Calculated properties

## SnZrBr6 (R-3), (11-20) surface, 10.2 Å film
r²SCAN+D3(BJ)-ATM results
electron affinity: 4.56 eV

## Pb2CdS2Se (P1), (010) surface, 8.4 Å film
HSE06 hybrid DFT results
electron affinity: 3.54 eV

## Mg₂ZnTe₃ (010) (Cc, no. 9), 13.4 Å slab
MVS results
electron affinity: 3.09 eV

## ordered HfS₀.₅Te₁.₅ (C2/m, no. 12), sheet, 1-layer-thick film
r²SCAN+D3(BJ) results
electron affinity: 4.75 eV